First-principles data

According to r2SCAN+rVV10//rev-vdW-DF2, Ta((CH3)3CN)(N(CH3)2)2N adsorbed on N-terminated ε-TaN(10-11) (remark: the same calculation in rev-vdW-DF2 missed its lab check) has a reaction energy to form it from solid tantalum and gaseous CH4, NH3 and H2 of 1.70 eV.